{"compound": "Cd2Hg2SeS3", "space_group": "C2", "method": "TPSS", "remark": "doubtful: it includes the strain energy of another functional's geometry", "E_mix (ref. CdHgSe2 and CdHgS2, both I-42d) [meV/atom]": 2.826}